Simulation summary

When a surface Mo atom (bonded to H and 10 Mo; level with the adsorbate-free surface's top heavy atom) beside reacted Ta(NMe2)5 (split into C8H24N4Ta (on Mo) and C2H6N (on Mo)) on clean (110) surface of molybdenum (coverage 0.89 per nm²) is calculated with r2SCAN+rVV10 (remark: other products may be lower), the d(Mo–H) is 2.11 Å, the shortest Mo–Mo bond is 2.63 Å and the longest Mo-Mo bond distance is 3.18 Å.